Au$_{8}$ZnAl$_{2}$(001) in #2, film thickness 13.2 Å / r2SCAN meta-GGA / DOS near E$_{F}$ (about ±0.2 eV) 0.312 states/eV per atom
Ag$_{2}$GaBS$_{4}$(100) in #82, film thickness 11.0 Å / r2SCAN+rVV10 / ionization energy 5.90 eV
LuAlSi in Cmcm / r2SCAN+SOC (remark: doubtful: it includes the strain energy of another functional's geometry) / formation energy from the elements -0.64 eV atom⁻¹
Fe$_{2}$Ga$_{8}$AlIn in #87 / vdW-DF2 / V/N 19.7 Å3/atom
SrAg$_{4}$(100) in #139, film thickness 8.6 Å / r2SCAN+SOC / surface energy 0.76 J/m^2
La$_{2}$Pd$_{6}$P(0001) in #166, film thickness 5.7 Å / HISS / calculated VBM–CBM gap 0.00 eV
A15 Nb$_{3}$Ir, Zn dopant on an Ir site (Zn$_{\mathrm{Ir}}$), sublattice concentration 1/8 / HSE06 hybrid DFT / DOS near E$_{F}$ (about ±0.4 eV) 0.537 states/eV per atom
NaTmS2O8 in P21/m, (010) surface, 10.3 Å film / HISS / calculated VBM–CBM gap 5.61 eV
Mg4MnSTe4 in I-4, (100) surface, 19.7 Å film / DFT (PBEsol) / total magnetic moment per atom 0.50 μ_B/atom
ordered ZnSe$_{0.25}$S$_{0.75}$ in #8 / PET-OMat-S (machine-learned potential) / formation energy from the elements -0.78 eV atom⁻¹
Ba$_{2}$IrRhSb$_{2}$F$_{2}$ in #115 / vdW-DF3-opt1 / DOS near E$_{F}$ (about ±0.4 eV) 0.492 states/eV per atom
Mo$_{2}$WMn$_{6}$Si$_{3}$ in #12 / BEEF-vdW / V/N 12.2 Å3/atom
Tl$_{2}$ZrBr$_{6}$(110) in #12, film thickness 11.9 Å / TM (remark: doubtful: the cells may differ in a second way, such as a distortion that only some of them made, so their differences needn't come from the stated change) / ionization energy 6.84 eV
Au$_{3}$AgZn$_{4}$(11$\bar{2}$0) in #166, film thickness 11.0 Å / r2SCAN meta-GGA (remark: doubtful) / DOS near E$_{F}$ (about ±0.2 eV) 0.319 states/eV per atom
In$_{3}$GaPSb$_{3}$ in #160, neutral Ga self-interstitial (Ga$_{\mathrm{i}}$), calculated in a cell of 32 atoms / MS1 / DOS near E$_{F}$ (about ±0.4 eV) 0.144 states/eV per atom
Ti3W3Al2C4 in P3m1, neutral W vacancy (site 2 of 3), 48-atom cell / HSE06 hybrid DFT / DOS near E$_{F}$ (about ±0.4 eV) 0.322 states/eV per atom